DFT results

| Compound | Case | Functional | Remark | Result |
|---|---|---|---|---|
| wet-etch step in which HCl in water breaks the Si-O bond of the SiO2 cluster model Si(OH)2F-OSi(OH)3 | 3 extra explicit H2O, [preassociated etchant] = 1 M, associative mechanism | PBE0-D3(BJ)/SMD//B3LYP-D4 | this method missed its lab check; the change with temperature is unreliable | base-10 logarithm of the per-bond Eyring rate in s⁻¹ at 80 °C and a pre-associated etchant concentration of 1 mol L⁻¹ -1.2 |
| attack of aqueous F⁻ that breaks the Si–Si bond of the SiGe cluster model SiH(GeH3)(SiH3)-SiH3 | 3 added explicit waters, c(etchant) = 1 mol/L, along the associative path | ωB97M-V/C-PCM//B3LYP-D4 | this method missed its lab check; the change with temperature is unreliable | log10 of the per-bond transition state theory rate in s⁻¹ at 80 °C in 1 M etchant -4.3 |
| the aqueous cleavage of the Si-O bond of Si(OSiH3)2(OH)-OSiH3 (a cluster model of SiO2) by NH2O⁻ | 3 further explicit waters, etchant at 1 mol/L, associative path | r2SCAN-D4/SMD//B3LYP-D4 | this method missed its lab check; the change with temperature is unreliable; B3LYP-D4 and ωB97M-V disagree, so the saddle may be misplaced; a lower path may exist | log10 of the per-bond transition state theory rate in s⁻¹ at 80 °C in 1 M etchant 2.9 |
| the aqueous cleavage of the Si-H bond of Si(OSiH3)(SiH3)(OH)-H (a cluster model of silicon with oxygen) by OH⁻ | 3 further explicit waters, etchant at 1 mol/L, associative path | DLPNO-CCSD(T)/CBS//B3LYP-D4 plus ωB97M-V/SMD solvation | this method missed its lab check; the change with temperature is unreliable | log10 of the per-bond transition state theory rate in s⁻¹ at 80 °C in 1 M etchant 4.8 |
| rupture of the Si–N linkage of SiH(OH)2–NHSiH3 (a molecular model of silicon nitride) by HF and H3O⁺ acting together in water | 3 extra explicit H2O, [preassociated etchant] = 1 M, associative mechanism | r2SCAN-D4/SMD//B3LYP-D4 | this method missed its lab check; the change with temperature is unreliable; ωB97M-V's Si-N barriers are far below those from measured etch rates | base-10 logarithm of the per-bond Eyring rate in s⁻¹ at 80 °C and a pre-associated etchant concentration of 1 mol L⁻¹ 7.3 |
| aqueous-phase Ge–O bond scission by HF + H3O⁺ in the SiGe model cluster GeH2(SiH3)-OH | 3 extra explicit H2O, [preassociated etchant] = 1 M, associative mechanism | LC-ωPBE-D3(BJ)/SMD//B3LYP-D4 | this method missed its lab check; the change with temperature is unreliable; rough, as its top isn't a saddle | base-10 logarithm of the per-bond Eyring rate in s⁻¹ at 80 °C and a pre-associated etchant concentration of 1 mol L⁻¹ 7.4 |
| the aqueous cleavage of the Si-O bond of Si(OSiH3)F2-OSiH3 (a cluster model of SiO2) by HF with H3PO4 | 3 further explicit waters, etchant at 1 mol/L, its parts already together, associative path | PBE0-D3(BJ)/SMD//B3LYP-D4 | this method missed its lab check; the change with temperature is unreliable | base-10 logarithm of the per-bond Eyring rate in s⁻¹ at 80 °C and a pre-associated etchant concentration of 1 mol L⁻¹ 2.6; base-10 logarithm of the per-bond Eyring rate in s⁻¹ at 160 °C and a pre-associated etchant concentration of 1 mol L⁻¹ 2.5 |
| the aqueous cleavage of the Si-H bond of Si(OH)3-H by water | 3 further explicit waters, in pure water, associative path | LC-ωPBE-D3(BJ)/SMD//B3LYP-D4 | this method missed its lab check; the change with temperature is unreliable | log₁₀(k_TST/s⁻¹) per bond (pure H₂O, 80 °C) -4.2; log₁₀(k_TST/s⁻¹) per bond (pure H₂O, 160 °C) -2.6 |
| aqueous cleavage of the Si-Si bond of Si(SiH3)(PH2)(OH)-SiH3 (a cluster model of silicon with phosphorus) by OH⁻ | 3 added explicit waters, c(etchant) = 1 mol/L, along the associative path | LC-ωPBE-D3(BJ)/SMD//B3LYP-D4 | this method missed its lab check; the change with temperature is unreliable | log10 of the per-bond transition state theory rate in s⁻¹ at 80 °C in 1 M etchant 3.3 |
| Si–Si oxidation in SiH2(OH)–SiH(SiH3)2 (Si cluster model) by CH3COOOH(aq) | 3 additional explicit water molecules, 1 M etchant, stepwise oxidation | LC-ωPBE-D3(BJ)/SMD//B3LYP-D4 | this method missed its lab check; the change with temperature is unreliable | log10 of the per-bond transition state theory rate in s⁻¹ at 80 °C in 1 M etchant -3.4 |
| aqueous-phase scission of the silicon–germanium bond in SiH3-GeH3 (a molecular model for SiGe) by the F⁻ ion | 3 added explicit waters, c(etchant) = 1 mol/L, along the associative path | PBE0-D3(BJ)/SMD//B3LYP-D4 | this method missed its lab check; the change with temperature is unreliable; ωB97M-V's barriers for Ge and SiGe are far above those from measured etch rates | log10 of the per-bond transition state theory rate in s⁻¹ at 80 °C in 1 M etchant 0.1 |
| aqueous oxidation of the Si-Si bond of SiH(SiH3)2-SiH3 (a cluster model of silicon) by H2O2 with H3O⁺ | 3 additional explicit water molecules, 1 M preassociated etchant, single-step oxidation | r2SCAN-D4/SMD//B3LYP-D4 | this method missed its lab check; the change with temperature is unreliable | base-10 logarithm of the per-bond Eyring rate in s⁻¹ at 80 °C and a pre-associated etchant concentration of 1 mol L⁻¹ -2.0 |
| Si(CH3)3-OSi(OH)3 (a model compound for silanized oxides or low-k films) undergoing Si–O cleavage by OH⁻ in aqueous medium | 3 added explicit waters, c(etchant) = 1 mol/L, along the associative path | PBE0-D3(BJ)/SMD//B3LYP-D4 | this method missed its lab check; the change with temperature is unreliable | log10 of the per-bond transition state theory rate in s⁻¹ at 80 °C in 1 M etchant -0.6 |
| HF-facilitated reaction of water with SiH(SiH3)2-SiH3 (a silicon cluster model) that breaks the Si–Si bond in aqueous solution | 3 extra explicit H2O, [etchant] = 1 M, direct route, no adduct | r2SCAN-D4/SMD//B3LYP-D4 | this method missed its lab check; the change with temperature is unreliable | log10 of the per-bond transition state theory rate in s⁻¹ at 80 °C in 1 M etchant -10.5 |
| wet chemical oxidation of the Ge-Si bond in SiGe (cluster model GeH2(OH)-SiH3) by HO2⁻ in water | 3 additional explicit water molecules, 1 M etchant, stepwise oxidation | DLPNO-CCSD(T)/CBS//B3LYP-D4 plus ωB97M-V/SMD solvation | this method missed its lab check; the change with temperature is unreliable; ωB97M-V's barriers for Ge and SiGe are far above those from measured etch rates | log10 of the per-bond transition state theory rate in s⁻¹ at 80 °C in 1 M etchant 5.9 |
| the aqueous cleavage of the Si-Ge bond of SiH2(OH)-Ge(GeH3)3 (a cluster model of SiGe) by OH⁻ | 3 further explicit waters, etchant at 1 mol/L, associative path | ωB97M-V/C-PCM//B3LYP-D4 | this method missed its lab check; the change with temperature is unreliable; ωB97M-V's barriers for Ge and SiGe are far above those from measured etch rates | log10 of the per-bond transition state theory rate in s⁻¹ at 80 °C in 1 M etchant 5.0 |
| the aqueous cleavage of the Si-Cl bond of Si(SiH3)3-Cl (a cluster model of silicon after a halogen's etch) by F⁻ | 2 further explicit waters, etchant at 1 mol/L, associative path | ωB97M-V/C-PCM//B3LYP-D4 | this method missed its lab check; the change with temperature is unreliable; rough, as its top isn't a saddle | log10 of the per-bond transition state theory rate in s⁻¹ at 80 °C in 1 M etchant 7.3 |
| the aqueous cleavage of the Ga-As bond of Ga(OH)2(H2O)-AsH2 (a cluster model of GaAs) by water | 6 further explicit waters, in pure water, hydrolysis | ωB97M-V/C-PCM//B3LYP-D4 | this method missed its lab check; the change with temperature is unreliable; the metal has fewer neighbors than in many solids, so may react far more easily than its film; the metal may hold too few waters; ωB97M-V's barriers on metals are below measured ones | log₁₀(k_TST/s⁻¹) per bond (pure H₂O, 80 °C) -1.3; log₁₀(k_TST/s⁻¹) per bond (pure H₂O, 160 °C) 0.4 |
| wet-etch step in which HF in water breaks the Sn-O bond of the SnO2 cluster model Sn(OH)3-OSn(OH)3 | 4 additional explicit H₂O, etchant at 1 mol L⁻¹, path starting with binding of the new group at the metal center | LC-ωPBE-D3(BJ)/SMD//B3LYP-D4 | this method missed its lab check; the change with temperature is unreliable; the metal has fewer neighbors than in many solids, so may react far more easily than its film; the metal may hold too few waters; ωB97M-V's barriers on metals are below measured ones; forms with a further bridge, which can be much lower, were left out | log10 of the per-bond transition state theory rate in s⁻¹ at 80 °C in 1 M etchant 3.9 |
| aqueous cleavage of the Si-O bond of Si(OH)3-OAl(OH)3⁻ (a cluster model of a silicate of Al) by HF2⁻ | 3 added explicit waters, c(etchant) = 1 mol/L, along the associative path | r2SCAN-D4/SMD//B3LYP-D4 | this method missed its lab check; the change with temperature is unreliable; continuum solvation is poor at so high a charge; the metal has fewer neighbors than in many solids, so may react far more easily than its film; the metal may hold too few waters; forms with a further bridge, which can be much lower, were left out | log10 of the per-bond transition state theory rate in s⁻¹ at 80 °C in 1 M etchant 4.1 |
| Ge(OH)3–OGeH3 + H3O⁺(aq) (Ge–O acid hydrolysis, GeO2 cluster model) | 3 added explicit waters, c(etchant) = 1 mol/L, along the associative path | PBE0-D3(BJ)/SMD//B3LYP-D4 | this method missed its lab check; the change with temperature is unreliable; probably too high, as the hydronium must stay beside the bond | log10 of the per-bond transition state theory rate in s⁻¹ at 80 °C in 1 M etchant 3.2; log10 of the per-bond transition state theory rate in s⁻¹ at 160 °C in 1 M etchant 2.9 |
| neutral aqueous hydrolysis of the Si–O linkage in a Si(NH2)2(OH)-OSiH3 cluster representing silicon oxynitride | microsolvated by 3 additional waters, in pure water, associative channel | PBE0-D3(BJ)/SMD//B3LYP-D4 | this method missed its lab check; the change with temperature is unreliable; probably overstates the barrier, as another protonated group would leave first | log₁₀(k_TST/s⁻¹) per bond (pure H₂O, 80 °C) 2.2; log₁₀(k_TST/s⁻¹) per bond (pure H₂O, 160 °C) 3.7 |
| HF2⁻ attack on SiH3-Br in water leading to Si–Br cleavage | 3 added explicit waters, c(etchant) = 1 mol/L, along the associative path | r2SCAN-D4/SMD//B3LYP-D4 | this method missed its lab check; the change with temperature is unreliable; rough, as its top isn't a saddle | log10 of the per-bond transition state theory rate in s⁻¹ at 80 °C in 1 M etchant 7.7 |
| the aqueous oxidation of the In-P bond of In(OH)2(H2O)-PH2 (a cluster model of InP) by H2O2 with H3O⁺ | 3 further explicit waters, etchant at 1 mol/L, its parts already together, multistep oxidation | PBE0-D3(BJ)/SMD//B3LYP-D4 | this method missed its lab check; the change with temperature is unreliable; the metal has fewer neighbors than in many solids, so may react far more easily than its film; the metal may hold too few waters; ωB97M-V's barriers on metals are below measured ones | base-10 logarithm of the per-bond Eyring rate in s⁻¹ at 80 °C and a pre-associated etchant concentration of 1 mol L⁻¹ -1.3 |